DFT results

* fluorite-type LaH2, biaxially strained by -0.5% in the (001) plane: DFT-PBEsol resistivity times mean free path, ρλ (in the basal plane) 16.60 10⁻¹⁶ Ω m², resistivity times mean free path, ρλ (along c) 16.98 10⁻¹⁶ Ω m², energy relative to the unstrained cell 0.193 meV/atom, mean in-plane stress, positive in tension -0.427 GPa
* TiMoC [P3m1]: DFT-r2SCAN resistivity times mean free path, ρλ (in the basal plane) 37.34 10⁻¹⁶ Ω m², resistivity times mean free path, ρλ (along c) 30.76 10⁻¹⁶ Ω m²
* MoRuCo2 [P4/mmm, No. 123]: DFT-r2SCAN resistivity times mean free path, ρλ (in the basal plane) 10.82 10⁻¹⁶ Ω m², resistivity times mean free path, ρλ (along c) 7.402 10⁻¹⁶ Ω m²
* RuIr [P4/mmm, No. 123], same cell size and shape as NbIr: DFT-r2SCAN resistivity times mean free path, ρλ (in the basal plane) 4.015 10⁻¹⁶ Ω m², resistivity times mean free path, ρλ (along c) 4.733 10⁻¹⁶ Ω m², Poisson's ratio (Hill average) 0.155, longitudinal speed of sound in a polycrystal 4.896 km/s, transverse speed of sound in a polycrystal 3.128 km/s, elastic Debye temperature 407.4 K
* beta-brass (CuZn) [Pm-3m], +1% biaxial strain in the (111) plane: DFT-PBEsol resistivity times mean free path, ρλ (in the basal plane) 7.061 10⁻¹⁶ Ω m², resistivity times mean free path, ρλ (along c) 7.028 10⁻¹⁶ Ω m², energy relative to the unstrained cell 1.886 meV/atom, mean in-plane stress, positive in tension 2.638 GPa
* L11 PtCu [R-3m, No. 166], biaxially strained by +3% in the (0001) plane: DFT-PBE resistivity times mean free path, ρλ (in the basal plane) 6.886 10⁻¹⁶ Ω m², resistivity times mean free path, ρλ (along c) 18.05 10⁻¹⁶ Ω m²
* NbAlN2 [P3m1], on the lattice of WAlN2: DFT-r2SCAN resistivity times mean free path, ρλ (in the basal plane) 22.01 10⁻¹⁶ Ω m², resistivity times mean free path, ρλ (along c) 16.02 10⁻¹⁶ Ω m²
* Hf2Pd [I4/mmm, No. 139], biaxially strained by -0.5% in the (001) plane: DFT-PBEsol resistivity times mean free path, ρλ (in the basal plane) 12.13 10⁻¹⁶ Ω m², resistivity times mean free path, ρλ (along c) 12.06 10⁻¹⁶ Ω m², energy relative to the unstrained cell 0.587 meV/atom, mean in-plane stress, positive in tension -0.849 GPa
* AlB2-type VB2 [P6/mmm, No. 191]: vdW-DF-cx resistivity times mean free path, ρλ (in the basal plane) 7.772 10⁻¹⁶ Ω m², resistivity times mean free path, ρλ (along c) 6.354 10⁻¹⁶ Ω m²
* LaAg3B2 [P6/mmm]: DFT-PBEsol resistivity times mean free path, ρλ (in the basal plane) 12.43 10⁻¹⁶ Ω m², resistivity times mean free path, ρλ (along c) 8.199 10⁻¹⁶ Ω m², Poisson's ratio (Hill average) 0.311, longitudinal speed of sound in a polycrystal 4.857 km/s, transverse speed of sound in a polycrystal 2.542 km/s, elastic Debye temperature 339.5 K
* body-centered cubic Li, biaxially strained by +1.6% in the (001) plane: DFT-PBEsol resistivity times mean free path, ρλ (in the basal plane) 9.388 10⁻¹⁶ Ω m², resistivity times mean free path, ρλ (along c) 9.259 10⁻¹⁶ Ω m², energy relative to the unstrained cell -0.343 meV/atom, mean in-plane stress, positive in tension -0.085 GPa
* rock-salt TiN [Fm-3m], +3.6% uniaxial strain along [001], other dimensions held: DFT-r2SCAN resistivity times mean free path, ρλ (in the basal plane) 6.006 10⁻¹⁶ Ω m², resistivity times mean free path, ρλ (along c) 6.281 10⁻¹⁶ Ω m², energy relative to the unstrained cell 21.36 meV/atom, uniaxial stress, positive in tension 18.10 GPa
* Pt2Si [I4/mmm, No. 139], biaxially strained by +0.5% in the (001) plane: DFT-PBEsol resistivity times mean free path, ρλ (in the basal plane) 16.98 10⁻¹⁶ Ω m², resistivity times mean free path, ρλ (along c) 6.127 10⁻¹⁶ Ω m², energy relative to the unstrained cell 0.872 meV/atom, mean in-plane stress, positive in tension 1.711 GPa
* ordered Ta0.5Nb0.5C [P-6m2, No. 187]: DFT-r2SCAN resistivity times mean free path, ρλ (in the basal plane) 11.23 10⁻¹⁶ Ω m², resistivity times mean free path, ρλ (along c) 6.488 10⁻¹⁶ Ω m²
* breithauptite (NiSb) [P63/mmc]: DFT-PBEsol resistivity times mean free path, ρλ (in the basal plane) 9.508 10⁻¹⁶ Ω m², resistivity times mean free path, ρλ (along c) 10.20 10⁻¹⁶ Ω m²
* α-Ti [P63/mmc, No. 194], biaxially strained by +3% in the (0001) plane: DFT-PBEsol resistivity times mean free path, ρλ (in the basal plane) 11.73 10⁻¹⁶ Ω m², resistivity times mean free path, ρλ (along c) 11.40 10⁻¹⁶ Ω m², energy relative to the unstrained cell 18.17 meV/atom, mean in-plane stress, positive in tension 5.627 GPa